Calculated properties

oxygen interstitial (O_i) in amorphous In-Ga oxide with In:Ga = 1:2, at a site where it relaxes in charge state 0 to a peroxide ion, with O–Ga bonds of 1.91 and 1.94 Å on one O and 1.99 and 2.03 Å on the other
functional: r2SCAN meta-GGA
remark: a learned potential made the glass; not checked against measurements, and a related check on crystals missed; the RPA puts such levels lower in energy; one site in one model
transition level below conduction band (0/-2): 0.85 eV

rutile cell of 8 TiO2 formula units with 2 Ti replaced with Ga and 1 O atom removed, most energetically favorable configuration examined, (101) film epitaxially constrained to the RuO2 lattice, symmetry P1
functional: r2SCAN+rVV10
remark: not checked against measurements; for one orientation of the dopants
effective coordination number of Ti: 5.7
largest displacement of Ti from its ideal site: 0.29 Å
largest displacement of O from its ideal site: 0.25 Å

amorphous Si3N4 with 4.3 NH2 and 4.3 NH per nm², reaction N-H* + MoCl5 → N-MoCl4* + HCl at a full inhibitor layer of benzoic acid (bound by PhCOOH + NH2* → C7H5O2* + NH3; 4.3 per nm²), 1.16 nm² cell
functional: r2SCAN+rVV10
remark: not checked against measurements; a higher saddle may lie on the way; an unconfirmed saddle; its edge-sharing tetrahedra may be unusually reactive; one patch of a glass that a learned potential made; the slab has a lower form
transition-state energy (relative to the separated reactants): 1.76 eV
activation barrier (from the adsorbed state): 2.42 eV
shift of the transition-state energy by the inhibitor (inhibited less uninhibited surface, each at its best site): 2.75 eV

the gas-phase ion-pair formation e⁻ + BiMe2 → BiMe⁺ + CH3⁻ + e⁻
functional: B2GP-PLYP-D3(BJ)//ωB97X-D3(BJ)
remark: not checked against measurements
thermochemical threshold energy at 0 K: 9.20 eV

MgO in Fm-3m, interstitial Ni
functional: DD-RSH-CAM
distance from the Ni atom to its nearest neighbour, O (charge +4): 1.77 Å
distance from the Ni atom to its nearest neighbour, O (charge +3): 1.77 Å
distance from the Ni atom to its nearest neighbour, O (charge +2): 1.80 Å
distance from the Ni atom to its nearest neighbour, O (charge +1): 1.81 Å
distance from the Ni atom to its nearest neighbour, O (charge 0): 1.79 Å

Chevrel phase Mo6InSe8, relaxed using the r2SCAN functional
functional: PBEsol + Boltzmann transport with a constant relaxation time
remark: the same calculation in r2SCAN missed its lab check on Hall coefficients for a constant mean free path; a component's sign depends on the scattering that is assumed
ordinary weak-field Hall coefficient at 295 K (negative if electron-like) (field along a): -12.6 ×10⁻¹⁰ m³/C
ordinary weak-field Hall coefficient at 295 K (negative if electron-like) (field along c): -11.1 ×10⁻¹⁰ m³/C
ordinary weak-field Hall coefficient at 295 K (negative if electron-like) (averaged over directions): -12.1 ×10⁻¹⁰ m³/C

Pca2_1 Hf0.5Zr0.5O2 (111) slab in vacuum (5 cation layers), alternating hafnium and zirconium planes, polar along c, oxygen atoms added in peroxide form, 4 for every 45 Å² of each face
functional: r2SCAN+rVV10
remark: the same calculation in HSE06 missed its lab check; the k-mesh can miss a band edge
ionisation energy (from the bulk band edge, polarization's positive face): 7.47 eV
ionisation energy (from the bulk band edge, polarization's negative face): 8.58 eV

wurtzite AlN co-doped with Ca (4.17% of cation sites) and Ta (2.08% of cation sites), fully relaxed, single Al45Ca2TaN48 SQS, single domain
functional: HSE06 hybrid DFT
remark: not checked against measurements
elastic constant C11: 372 GPa
elastic constant C12: 138 GPa
elastic constant C13: 115 GPa
elastic constant C33: 336 GPa
elastic constant C44: 112 GPa

bare Ir(111), F atom (bonded to C) of intact adsorbed CF, coverage 0.98 per nm²
functional: r2SCAN ΔSCF on r2SCAN+rVV10 geometries
remark: its lab check passed, but had no case like this
core-level F 1s binding energy (from the Fermi level, calibrated to one measured line): 685.67 eV

low-density a-InGaZnO4 (ρ = 5.24 g/cm³), Ga atom (with a share of the trapped electrons; neighbours O at 1.85, 1.96 and 2.06 Å; nearest metal Zn at 2.41 Å; 1.71 Å from the defect) at an O vacancy (charge 0; the missing O was bonded to 2 Ga and 1 Zn; nearest metals Ga at 1.7 Å, Ga at 1.8 Å, Zn at 1.9 Å, Zn at 2.9 Å and Zn at 3.6 Å)
functional: r2SCAN meta-GGA
remark: such values missed their lab check; a learned potential made the glass
quadrupole coupling C_Q of ⁷¹Ga: -33.3 MHz
field-gradient asymmetry η: 0.58

AuCu3-type Pd3Mg
functional: r2SCAN + Boltzmann transport
remark: this method missed its lab check
phonon-limited resistivity at 295 K: 8.29 μΩ cm
phonon-limited resistivity at 373 K: 10.6 μΩ cm
phonon-limited resistivity at 673 K: 18.8 μΩ cm

hydroxylated m-HfO2(-111) slab with 2.3 singly coordinated and 2.3 bridge-bonded OH groups per nm² of surface, F atom (bonded to C; one of 3 alike) of intact adsorbed CF3COOH, surface coverage 0.76 nm⁻²
functional: HSE06 ΔSCF on r2SCAN+rVV10 geometries
remark: its lab check passed, but had no case like this; at best metastable, as a reacted form is lower; a bond of the surface opens
core-level F 1s binding energy (from the vacuum level of the adsorbate-free surface, calibrated to one measured line): 692.69 eV